Computed values

Sr2Rh3AgSb4 [P-4m2] by DFT (r2SCAN) => ε′(633 nm) -4.4, imaginary part of the dielectric function at 633 nm 8.0